Simulation summary

Crystal; Functional; Remark; Thermochemical reaction threshold ΔE(0 K) [eV]
gas-phase ion-pair formation e⁻ + MoCl3(NMe2) → MoCl3⁻ + NMe2⁺ (rearranged) + e⁻; ωB97M-V//ωB97X-D3(BJ); not checked against measurements; 6.00